First-principles data

According to rev-vdW-DF2, the reaction AlH2(Cp)* → AlH(Cp)* + H* on Al-terminated NiAl(100) has a r(Al···H) of the scissile bond in the transition structure of 2.76 Å, a magnitude of the TS imaginary frequency with the slab atoms held fixed of 613 1/cm, a net Bader charge on the adsorbate in the activated complex of -3.19 e and a ZPE correction to Ea,fwd of -0.09 eV.
According to rev-vdW-DF2, the reaction AlH(CH3)2* → Al(CH3)2* + H* on Al-terminated RuAl(100) precovered with 2.5 Me-amd per nm² (1.61 nm² cell, Me-amd: N,N'-dimethylacetamidinate) has a r(Al···H) of the scissile bond in the transition structure of 3.79 Å, a magnitude of the TS imaginary frequency with the slab atoms held fixed of 219 1/cm, a net Bader charge on the adsorbate in the activated complex of -0.47 e and a ZPE correction to Ea,fwd of -0.09 eV.
According to rev-vdW-DF2, the reaction AlH3(N(CH3)3)* → AlH2(N(CH3)3)* + H* on Al-terminated θ-CuAl2(001) precovered with 0.5 iPr-amd per nm² (1.83 nm² cell, iPr-amd: N,N'-diisopropylacetamidinate) has a r(Al···H) of the scissile bond in the transition structure of 2.83 Å, a magnitude of the TS imaginary frequency with the slab atoms held fixed of 307 1/cm, a net Bader charge on the adsorbate in the activated complex of -1.10 e and a ZPE correction to Ea,fwd of -0.10 eV.